{"formula": "PtNi3Si2", "sg": "P4mm", "case": "Ge substituting for Si (next to 5 Ni and 4 Pt), 1 in 8", "xc": "OFR2", "remark": "doubtful: it includes the strain energy of another functional's geometry", "energy of substitution [eV]": 0.75}
{"formula": "Mg3SeTe2", "sg": "Cc", "xc": "HSE06", "theoretical largest energy gap near the Fermi level [eV]": 3.153, "theoretical energy separation between the highest filled and lowest empty states [eV]": 3.153}
{"formula": "Cs4RuO4", "sg": "C2/m", "xc": "r2SCAN", "net magnetization [μ_B/atom]": 0.22}
{"formula": "avogadrite (KBF4)", "sg": "Pnma", "case": "(100) surface, 8.6 Å film", "xc": "HSE06", "VBM depth below vacuum [eV]": 10.04}